Calculated properties

We ran RPBE+D3 on the (100) face of Li$_3$PSe$_4$ (I$\bar{4}$2m, No. 121) (8.9 Å film) and found that its ionization energy is 5.35 eV.
When a two-dimensional crystal of As$_2$S$_3$ (P2$_1$/c, No. 14) (1 layer) is calculated with HSE06, the ionization energy is 6.39 eV.
When the (010) face of GeSnTe$_2$ (Cm, No. 8) (12.9 Å film) is calculated with PBE, the ionization energy is 4.69 eV.
When the (001) face of GaInS$_3$ (C2/m, No. 12) (7.0 Å film) is calculated with LDA (remark: doubtful: a label or description may not fit the structure that was computed), the ionization energy is 5.63 eV.
When the (100) face of polar orthorhombic HfO$_2$ (Pca2$_1$, No. 29) (5.2 Å film) is calculated with PBE, the ionization energy is 7.59 eV.
When a two-dimensional crystal of Bi$_2$BrI$_5$ (Cm, No. 8) (2 layers) is calculated with r2SCAN+rVV10 (remark: doubtful), the ionization energy is 6.79 eV.
When the (110) surface of vacancy-ordered double perovskite Cs2PtBr6 (Fm-3m) (11.3 Å film) is calculated with BLYP, the ionization energy is 6.07 eV.
In the lab, PbS (Fm-3m) shows an ionisation energy of 5 eV (photoemission threshold). We ran AM05 on the (001) surface of galena (PbS) (Fm-3m) (12.0 Å film) and found that its ionization energy is 4.38 eV.